First-principles data

compound & space group & system & theory & result \\
\hline
SnReS3Se & P3m1 & - & rev-vdW-DF2 & crystal density 6.247 g/cm^3; nearest-neighbor distance averaged over all atoms 2.519 angstrom; a-axis lattice constant 3.569 angstrom; lattice parameter c 11.57 angstrom; ⟨d$_{NN}$⟩ (Re site, 6-fold coordination) 2.440 angstrom \\
tetragonal CsKWF$_{6}$ & P4/nmm & - & DFT (LDA) & crystal density 5.275 g/cm^3; nearest-neighbor distance averaged over all atoms 2.167 angstrom; a-axis lattice constant 5.988 angstrom; lattice parameter c 8.250 angstrom \\
WReSe4 & P-6m2 & - & PBE+D3(BJ) & crystal density 9.737 g/cm^3; nearest-neighbor distance averaged over all atoms 2.529 angstrom; a-axis lattice constant 3.260 angstrom; lattice parameter c 12.71 angstrom; ⟨d$_{NN}$⟩ (Re site, 6-fold coordination) 2.525 angstrom \\
monoclinic TiPtS$_{4}$ & P2/m & - & rev-vdW-DF2 & crystal density 5.431 g/cm^3; nearest-neighbor distance averaged over all atoms 2.417 angstrom; a-axis lattice constant 5.598 angstrom; unit cell dimension b 3.493 angstrom; lattice parameter c 5.807 angstrom; lattice parameter β (conventional cell) 91.65 deg \\
cubic Sr$_{2}$HfZrO$_{6}$ & Fm$\bar{3}$m & - & DFT-PBEsol & crystal density 6.446 g/cm^3; nearest-neighbor distance averaged over all atoms 2.222 angstrom; a-axis lattice constant 8.230 angstrom; ⟨d$_{NN}$⟩ (Zr site, 6-fold coordination) 2.067 angstrom \\
orthorhombic TiWAl$_{2}$ & Pmmm & - & DFT-PBEsol & crystal density 7.757 g/cm^3; nearest-neighbor distance averaged over all atoms 2.700 angstrom; a-axis lattice constant 2.721 angstrom; unit cell dimension b 4.111 angstrom; lattice parameter c 5.468 angstrom; ⟨d$_{NN}$⟩ (W site, 12-fold coordination) 2.779 angstrom \\
cubic Ca$_{3}$AsSb & Pm$\bar{3}$m & uniaxial strain ε = +2.4% along [110] & DFT-PBEsol & crystal density 3.263 g/cm^3; nearest-neighbor distance averaged over all atoms 2.933 angstrom; shortest Sb–X distance (X in the first shell) 3.787 angstrom; maximum distance from Sb to its first-shell neighbors 3.927 angstrom; mean ε$_{trans}$ -0.646 % \\
Sn2GeC7 & Imm2 & - & DFT-r2SCAN & crystal density 5.582 g/cm^3; nearest-neighbor distance averaged over all atoms 1.763 angstrom; a-axis lattice constant 2.669 angstrom; unit cell dimension b 3.020 angstrom; lattice parameter c 29.09 angstrom; ⟨d$_{NN}$⟩ (C site, 4-fold coordination) 1.782 angstrom \\